According to r2SCAN+D3(BJ), a freestanding sheet of cadmium chloride in R$\bar{3}$m (1 ML) has a conduction band minimum below the vacuum level of 3.8 eV.
Experiment gives HfO2 (phase not stated) an electron affinity of 2.5 eV. According to optB88-vdW, the (001) surface of monoclinic HfO2 in P21/c (7.8 Å film) has a conduction band minimum below the vacuum level of 3.4 eV.
Experiment gives AlAs (F-43m) an electron affinity of 3.5 eV (approximate value). According to GGA-PBEsol, wurtzite aluminum arsenide(11$\bar{2}$0) surface (12.1 Å thin film) has a conduction band minimum below the vacuum level of 3.9 eV.
Experiment gives Cu3Sn (Pmmn) a formation enthalpy of -32.8 kJ/mol (orthorhombic Cu3Ti type). At the WC level, ε-Cu3Sn in Pmmn shows a ΔH$_f$ of 0.0 eV per atom.
According to optB88-vdW, a freestanding sheet of 2H-tungsten ditelluride in P6$_3$/mmc (layer count 4) has an ionization potential of 4.9 eV.
According to GGA-PBEsol, MgLa2O4 in I4/mmm has an a-axis length of 3.873 Å, a unit-cell parameter c of 12.44 Å, a crystal density of 6.514 g cm⁻³, an average distance from each atom to its closest neighbor of 2.121 Å and a mean bond length at the Mg site for 4-fold coordination of 1.937 Å.
According to GGA-PBE, CoCu$_3$ in Pm$\bar{3}$m has a Voigt–Reuss–Hill shear modulus of 50.43 GPa, a polycrystalline Young's modulus (Hill) of 135.9 GPa, an ω$_{max}$(Γ) of the simulation cell of 245.9 cm-1, a largest local magnetic moment (spin contribution) of 1.403 Bohr magnetons, a ΔH$_{mix}$ from the Fm$\bar{3}$m end members Cu and Co of 174.9 meV per atom and a Hill-averaged Poisson ratio of 0.347.
According to GGA-PBE, Sc2AlInSi4O14 in C2 has a m$_e$* of 0.87 m0.